First-principles data

| formula | theory | log10 of the forward rate constant in s⁻¹ (200 °C) | log10 of the forward rate constant in s⁻¹ (300 °C) | log10 of the forward rate constant in s⁻¹ (400 °C) | log10 of the backward rate constant in s⁻¹ (300 °C, per site at unit coverages) |
|---|---|---|---|---|---|
| cyclo[CH(SiH)CHCHCHCH]* -> cyclo[CH(Si)CHCHCHCH]* + H* on Si-terminated NbSi2(10-12) | harmonic transition-state theory on RPBE//rev-vdW-DF2 | 13.0 | 13.1 | 13.1 | 9.7 |